ZnZr8N4 (space group No. 87), V as a dilute alloying solute by DFT (PBEsol) → Zn-site substitutional solution enthalpy of V 0.69 eV, ΔH_sol(V on Zn site) at saturation 0.69 eV, volume change per V atom substituting for Zn -0.3 Å^3